Simulation summary

HSE06 on r2SCAN geometries gives a Ga atom (bonded to 4 O at 1.76 to 1.90 Å) in low-density amorphous InGaZnO$_4$ (5.53 g/cm³) (defect-free, quenched sample 5) (remark: such values missed their lab check; a learned potential made the glass) a quadrupole coupling C_Q of ⁷¹Ga of -28.0 MHz. harmonic transition-state theory on RPBE//rev-vdW-DF2 predicts that the surface reaction CH$_3$NH$_2$* → CH$_2$NH$_2$* + H* on the Si-terminated IrSi(011) surface (axes b < a < c) has a log10 of the forward rate constant in s⁻¹ (200 °C) of -4.7, a log10 of the forward rate constant in s⁻¹ (300 °C) of -1.8, a log10 of the forward rate constant in s⁻¹ (400 °C) of 0.3, a log10 of the backward rate constant in s⁻¹ (300 °C, per site at unit coverages) of 3.7 and a log10 of the reaction probability per collision from the gas (300 °C) of -11.2. r2SCAN+rVV10 + harmonic transition-state theory on rescaled r2SCAN geometries and vibrations predicts that H migration by the interstitial mechanism in RhSi (Pnma) (no tunneling, in the fastest direction, nearly isotropic) (remark: not checked against measurements) has a log10 of the diffusivity in m²/s (100 °C) of -12.2, a log10 of the diffusivity in m²/s (400 °C) of -9.4, a log10 of the diffusivity in m²/s (800 °C) of -8.3, an activation energy of diffusion (Arrhenius slope at 400 °C) of 0.44 eV and a log10 of the diffusion prefactor D0 in m²/s (400 °C) of -6.1. DFT (r2SCAN) gives an O atom (bonded to 2 In and 1 Ga; 3.81 Å from the defect) at an O vacancy (charge +2; the missing O was bonded to 2 In and 1 Ga; nearest metals Ga at 2.4 Å, In at 2.6 Å, Ga at 3.2 Å, In at 3.3 Å and Zn at 3.4 Å) in amorphous In-Ga-Zn oxide (In:Ga:Zn = 3:1:2) (remark: such values missed their lab check; a learned potential made the glass; the sign means little, as η is near 1) a quadrupole coupling C_Q of ¹⁷O of 5.61 MHz and a field-gradient asymmetry η of 0.97.